* As2Sc2Se2Zr [Pmmm], +4.5% biaxial strain in the (010) plane: PBE density of electronic states g(E) within roughly 0.2 eV on either side of the Fermi level 0.457 states/eV per atom
* NiAs-type IrSn: rSCAN density of electronic states g(E) within roughly 0.2 eV on either side of the Fermi level 0.379 states/eV per atom, mean Fermi speed 8.073 10⁵ m/s
* Co6NbTa [P4/mmm]: r2SCAN density of electronic states g(E) within roughly 0.2 eV on either side of the Fermi level 0.871 states/eV per atom
* FeLaSe3 [Pm-3m], on the lattice of LaFeS3: PBE density of electronic states g(E) within roughly 0.2 eV on either side of the Fermi level 0.978 states/eV per atom, spin polarization P close to the Fermi level -68.75 %, maximum local spin moment 2.061 Bohr magnetons
* AsAuSi [F-43m]: PBE density of electronic states g(E) within roughly 0.2 eV on either side of the Fermi level 0.325 states/eV per atom
* HfN4Ti3 [Cmmm], +1% biaxial strain in the (100) plane: PBEsol density of electronic states g(E) within roughly 0.2 eV on either side of the Fermi level 0.408 states/eV per atom, energy relative to the unstrained structure 3.472 meV/atom, average in-plane stress (tensile positive) 5.727 GPa
* MoReS4 [Pm], +3% biaxial strain in the (001) plane: PBE+D3(BJ) (remark: doubtful: the average over energy may be far from the value at the Fermi level itself, and can even change the other way) density of electronic states g(E) within roughly 0.2 eV on either side of the Fermi level 0.553 states/eV per atom
* HfN2V [P4/mmm], -1.2% uniaxial strain along [100]: r2SCAN (remark: not the ground state) density of electronic states g(E) within roughly 0.2 eV on either side of the Fermi level 0.329 states/eV per atom, mean Fermi speed 4.935 10⁵ m/s, spin polarization P close to the Fermi level 41.17 %, maximum local spin moment 1.863 Bohr magnetons
* CsCl-type cobalt monoaluminide, on the lattice of CoFe: PBEsol density of electronic states g(E) within roughly 0.2 eV on either side of the Fermi level 0.388 states/eV per atom, maximum local spin moment 0.000 Bohr magnetons
* NiWS3Se [P3m1], at 3 GPa: PBE density of electronic states g(E) within roughly 0.2 eV on either side of the Fermi level 0.413 states/eV per atom
* ReSSe [P-3m1], on the lattice of WSSe: LDA (VWN) density of electronic states g(E) within roughly 0.2 eV on either side of the Fermi level 0.691 states/eV per atom
* C5Hf2MoNb2 [R-3m], on the lattice of Ta2Nb2MoC5: LDA density of electronic states g(E) within roughly 0.2 eV on either side of the Fermi level 0.292 states/eV per atom
* BeMnN2 [P6_3/mmc]: PBEsol density of electronic states g(E) within roughly 0.2 eV on either side of the Fermi level 0.368 states/eV per atom, spin polarization P close to the Fermi level 97.61 %, maximum local spin moment 0.982 Bohr magnetons
* CoNiPt2Si4 [Pm], +4.5% biaxial strain in the (001) plane, other dimensions held: PBE density of electronic states g(E) within roughly 0.2 eV on either side of the Fermi level 0.351 states/eV per atom, energy relative to the unstrained structure 64.03 meV/atom, average in-plane stress (tensile positive) 14.77 GPa
* MnFeGe4 [I422], +1% biaxial strain in the (100) plane: PW91 density of electronic states g(E) within roughly 0.2 eV on either side of the Fermi level 0.557 states/eV per atom
* CdO2Zn [P4/mmm]: RPBE (remark: doubtful) density of electronic states g(E) within roughly 0.2 eV on either side of the Fermi level 0.040 states/eV per atom